Compound	Symmetry	Case	Theory	Remark	Result	lab value
CsGeICl₂	Cm	-	HSE06	-	calculated Eg (direct) 2.38 eV; theoretical density 3.31 g/cm3; energy above the convex hull of competing phases 12 meV/atom	-
Cs2UO4	I4/mmm	-	r2SCAN	-	theoretical density 6.50 g/cm3; energy above the convex hull of competing phases -107 meV/atom; cohesive energy per atom 5.44 eV per atom	density 6.6 g/cm³ (tetragonal, 298 K)
Lu₂Cr₂O₇	P4₁2₁2	-	r2SCAN+U	-	formation enthalpy -2.87 eV per atom	-
BiCrO4	I41/a	-	r2SCAN+U	the magnetic order is undecided	magnetic moment per atom 0.17 Bohr magnetons per atom	-
NiPdF6	Fm-3m	-	r2SCAN+U	-	magnetic moment per atom 0.00 Bohr magnetons per atom	NiPdF6 (phase not stated): saturation moment per atom 0.177 μB (4.2 K)
Ba₄Mg₂Fe₂O₁₁	Amm2	-	r2SCAN	-	volume per atom 13.3 Å³ per atom	-
CaNiO₂	Fd3̄m	element: Ni	PBEsol+U+V (U and V by linear response)	-	maximum atomic moment m_max within PBEsol+U+V 1.70 Bohr magnetons	-
CdNi₂F₇	P2₁/c	-	r2SCAN+U	-	volume per atom 12.6 Å³ per atom	-
Bi2CoMnO6	P21/c	-	r2SCAN+U	-	volume per atom 11.8 Å³ per atom	-
HfGeBr₆	R3	-	HSE06+D3	-	magnetic moment per atom 0.00 Bohr magnetons per atom	-
La₃SmAl₂	Fmm2	-	PBEsol	-	f-electron excitation energy to the unoccupied bands in the Hubbard-I approximation 5.2 eV	-
Ag₂Te₄IBr	C2	-	r2SCAN+rVV10	-	formation enthalpy -0.14 eV per atom	-